polar orthorhombic (Pca21) HfO2 with Dy on 18.8% of the cation sites and compensating vacancies on 4.69% of the O sites, stress-free, one quasi-random Hf26Dy6O61 cell
functional: GGA-PBEsol
remark: not checked against measurements; the polar phase is strongly distorted
⟨ε_∞⟩: 4.95

t-Hf0.5Zr0.5O2:Ni (P42/nmc) with 9.38% Ni on the cation sublattice and 4.69% charge-compensating V_O on the O sublattice, relaxed lattice parameters and positions (zero stress), one Zr15Hf14Ni3O61 SQS, no configurational averaging
functional: GGA-PBEsol
remark: not checked against measurements; the tetragonal cell is distorted, and is tetragonal only on average
⟨ε_∞⟩: 5.45

erbium-doped HfO2, monoclinic P21/c polymorph, 18.8% cation-site substitution, 4.69% of O sites vacant as compensation, relaxed lattice parameters and positions (zero stress), one Hf26Er6O61 SQS, no configurational averaging
functional: DFT-LDA
remark: not checked against measurements
⟨ε_∞⟩: 4.78

(Al, Ta) co-doped monoclinic ZrO2 (P21/c) with 12.5% Al and 12.5% Ta on the cation sites, relaxed lattice parameters and positions (zero stress), one Zr24Al4Ta4O64 SQS, no configurational averaging
functional: r²SCAN+rVV10
remark: not checked against measurements
⟨ε_∞⟩: 4.80

Pca2₁ Hf0.5Zr0.5O2 with 18.8% Tm on cation sites, compensated by vacancies on 4.69% of O sites, relaxed lattice parameters and positions (zero stress), one Hf13Zr13Tm6O61 SQS, no configurational averaging
functional: r²SCAN
remark: not checked against measurements; the polar phase is strongly distorted
⟨ε_∞⟩: 4.65

t-HfO2:Y (P42/nmc) with 6.25% Y on the cation sublattice and 1.56% charge-compensating V_O on the O sublattice, in-plane lattice fixed to the polar phase's (111) plane at +3% biaxial strain, most stable orientation of this phase, one Hf30Y2O63 special quasirandom structure
functional: GGA-PBEsol
remark: not checked against measurements; the tetragonal cell is distorted, and is tetragonal only on average
⟨ε_∞⟩: 5.01

t-HfO2:Cd (P42/nmc) with 6.25% Cd on the cation sublattice and 3.12% charge-compensating V_O on the O sublattice, relaxed lattice parameters and positions (zero stress), one Hf30Cd2O62 SQS, no configurational averaging
functional: HSE
remark: not checked against measurements; the tetragonal cell is distorted, and is tetragonal only on average
⟨ε_∞⟩: 4.38

polar Pca2₁ ZrO2 with cation-site fractions of 6.25% La and 3.12% Mo, relaxed lattice parameters and positions (zero stress), one Zr29La2MoO64 SQS, no configurational averaging
functional: GGA-PBEsol
remark: not checked against measurements
⟨ε_∞⟩: 5.61